compound; space group; case; theory; remark; result
reaction Ir(EtCp)(chd)* → Ir(chd)* + (EtCp)* on Ir(111) precovered with 5.0 O per nm²; -; 1.61 nm² cell, chd: 1,3-cyclohexadiene; rev-vdW-DF2; DFT didn't follow the whole path; "transition-state Ir–C bond length for the bond being broken 2.26 Å; magnitude of the TS imaginary frequency with the slab atoms held fixed 53 cm-1; Bader charge on the adsorbate in the transition state (net) 0.45 e; E_ZPE(TS) − E_ZPE(IS) -0.13 eV"
I substituted for one Ti atom 2.2 Å below the TiN(100) surface; -; -; rev-vdW-DF2; "this method missed its lab check on pure metals; run without spin, though it may be magnetic; metastable, as the impurity lies over 1 eV lower away from the site"; "I_Ti defect formation energy with chemical potentials fixed by gas-phase HI minus ½ H2 for I and the elemental solid for Ti 12.25 eV; segregation energy ΔE_seg referenced to a like site 4.2 Å beneath the surface (negative values favour this site) 0.81 eV"
ZnInGaO4; R3m; Ca on In's site; HSE06; not checked against measurements; "highest stable defect charge state 1 e; lowest charge state that is stable -1 e"
dmap adsorbed on Ni/Si-terminated NiSi(111) precovered with 13.0 Si per nm²; -; 1.54 nm² cell, dmap: 1-dimethylamino-2-propoxide; r²SCAN+rVV10//rev-vdW-DF2; "the same calculation in rev-vdW-DF2 missed its lab check on clean surfaces; the search may have missed a lower arrangement of the layer"; formation energy relative to CH4(g), H2O(g), NH3(g) and H2(g) 3.18 eV
amorphous In-Ga-Zn-O (In:Ga:Zn = 3:1:1); -; "In atom (with a share of the trapped electrons; neighbours O at 2.14, 2.15, 2.18 and 2.32 Å; nearest metal Ga at 2.59 Å; 2.27 Å from the defect) at an O vacancy holding one H (charge -1; as H on metal; the missing O was bonded to 2 In, 1 Ga and 1 Zn; nearest metals Zn at 2.0 Å, Ga at 2.1 Å, In at 2.3 Å, In at 2.5 Å and In at 3.2 Å)"; HSE06 on r²SCAN geometries; "such values missed their lab check, which had only other elements; a learned potential made the glass; it may ionize in a larger cell; metals trap two of the electrons, and in HSE06 such forms are almost never as stable as charge +1"; "nuclear quadrupole interaction constant C_Q(¹¹⁵In) 374 MHz; quadrupolar asymmetry 0.78"
wurtzite GaN; P63mc; Be on Ga's site next to a vacancy of Ga, charge -2, spin 1, about C1 symmetry, nucleus: Ga with 4 N at 1.92 to 1.97 Å, 1.92 Å from the atom with the most spin; HSE06; the isotropic part lacks core polarization; "isotropic hf interaction constant a of ⁶⁹Ga -59.9 MHz; ⁶⁹Ga anisotropic hyperfine parameter b (A∥ = a + 2b) 0.96 MHz"
Ir solute at the Σ3 (111)[1-10] STGB in fcc Cu; -; 1 solute atom per 0.66 nm²; r2SCAN; only its sign was checked against measurements; "solute-induced change in the work of separation per solute atom in the Rice-Wang model, lowest-energy site on either fracture surface (negative = embrittling) 0.12 eV; ΔW_sep (solute at its lowest-energy fracture-surface site) 0.03 J m⁻²"
antiferrodistortive SrTiO3; -; Ru_Ti center, M_tot = 3 μ_B at q = +1, M_tot = 2 μ_B at q = 0; HSE06; "depends on the cell's size; may include a distortion of the host itself"; "ΔQ (+1/0) 1.46 amu^½ Å; ΔR_max between charge states +1 and 0 0.09 Å"